Simulation summary

gaseous Zn(MeCp), name: (methylcyclopentadienyl)zinc
functional: ωB97M-V//ωB97X-D3(BJ)
Zn 4s character of the excess-electron orbital in the rearranged anion: 69 %
C 2p character of the excess-electron orbital in the rearranged anion: 26 %
RMS radius of the excess-electron orbital in the rearranged anion: 2.2 Å

α-Al2O3 (space group R-3c), interstitial Ti
functional: r2SCAN with HSE06 band edges
remark: a lower state may be missing; the guest may have taken a host atom's site; less sure for a partly filled d or f shell; an unsure finite-size correction; the host's gap may be too narrow
(4+/3+) thermodynamic transition level above the valence band edge: 3.16 eV
(4+/3+) thermodynamic transition level below the conduction band edge: 4.95 eV
(3+/2+) thermodynamic transition level above the valence band edge: 5.04 eV
(3+/2+) thermodynamic transition level below the conduction band edge: 3.07 eV